Formula; Space group; Functional; Remark; Result
C4 Ta3 V1; Pm-3m; r²SCAN; -; "maximum local magnetic moment 1.30 μB; magnetisation μ0M 0.00 T; magnitude of the spin polarisation P at the Fermi energy 0.00 %; FM stabilisation energy against the most favourable competing order -174 meV per magnetic atom"
Ag2 Ba2 Ni1 O2 Se2; I4/mmm; r²SCAN; -; "maximum local magnetic moment 1.55 μB; magnetisation μ0M 0.00 T"
B6 Ba5 Ir6; I4/mmm; r2SCAN+rVV10; -; "maximum local magnetic moment 0.13 μB; magnetisation μ0M 0.02 T; magnitude of the spin polarisation P at the Fermi energy 11 %"
B8 N12 O2 S5 Sr9; C2; r2SCAN+rVV10; -; "maximum local magnetic moment 0.28 μB; magnetisation μ0M 0.00 T; FM stabilisation energy against the most favourable competing order -67 meV per magnetic atom"
Cu2 Mn1 Ti2 Zn2; I4/mmm; r²SCAN; the magnetic order is undecided; "maximum local magnetic moment 0.22 μB; magnetisation μ0M 0.00 T; magnitude of the spin polarisation P at the Fermi energy 0.00 %; FM stabilisation energy against the most favourable competing order 0.0 meV per magnetic atom"
As2 Fe1 Ga1 O8; I-4; r2SCAN+U; -; "maximum local magnetic moment 3.84 μB; magnetisation μ0M 0.00 T; FM stabilisation energy against the most favourable competing order -4 meV per magnetic atom"
Mn2 Ni1 O6 Ti1; R-3; r2SCAN+U; -; "maximum local magnetic moment 4.06 μB; magnetisation μ0M 0.68 T; FM stabilisation energy against the most favourable competing order -25 meV per magnetic atom"
Cu4 Mn1 O2; R-3; r²SCAN; the magnetic order is undecided; "maximum local magnetic moment 4.06 μB; magnetisation μ0M 0.00 T; magnitude of the spin polarisation P at the Fermi energy 0.00 %; FM stabilisation energy against the most favourable competing order -52 meV per magnetic atom"
Al6 Fe5 Mn1; Cmmm; r²SCAN; -; "maximum local magnetic moment 3.03 μB; magnetisation μ0M 0.04 T; magnitude of the spin polarisation P at the Fermi energy 5 %; FM stabilisation energy against the most favourable competing order -95 meV per magnetic atom"
Cs2 Cu1 O8 V2; P2₁; r2SCAN+U; the magnetic order is undecided; "maximum local magnetic moment 0.76 μB; magnetisation μ0M 0.05 T; FM stabilisation energy against the most favourable competing order 0.0 meV per magnetic atom"
Ca1 F5 Ti1; C2/c; r2SCAN+U+rVV10; the magnetic order is undecided; "maximum local magnetic moment 0.69 μB; magnetisation μ0M 0.11 T; FM stabilisation energy against the most favourable competing order 0.0 meV per magnetic atom"
Mn4 Rh3 Te4; R3m; r²SCAN; -; "maximum local magnetic moment 4.30 μB; magnetisation μ0M 0.90 T; magnitude of the spin polarisation P at the Fermi energy 64 %; FM stabilisation energy against the most favourable competing order 12 meV per magnetic atom"
Cu2 Ge1 Nd3 O28 S3 Ta1 Te4; P1; r2SCAN+U; 4f moments left out; "maximum local magnetic moment 0.73 μB; magnetisation μ0M 0.00 T; FM stabilisation energy against the most favourable competing order -0.6 meV per magnetic atom"
Mg3 Na1 O16 Si1 Ti7; P1; r2SCAN+U; -; "maximum local magnetic moment 0.68 μB; magnetisation μ0M 0.00 T; FM stabilisation energy against the most favourable competing order -10 meV per magnetic atom"
B2 Fe2 Si1; P4/mbm; r²SCAN; -; "maximum local magnetic moment 1.59 μB; magnetisation μ0M 0.88 T; magnitude of the spin polarisation P at the Fermi energy 32 %; FM stabilisation energy against the most favourable competing order 36 meV per magnetic atom"
Ag2 O7 Ru2; Fd-3m; r2SCAN+U; -; "maximum local magnetic moment 1.50 μB; magnetisation μ0M 0.36 T; magnitude of the spin polarisation P at the Fermi energy 49 %; FM stabilisation energy against the most favourable competing order 12 meV per magnetic atom"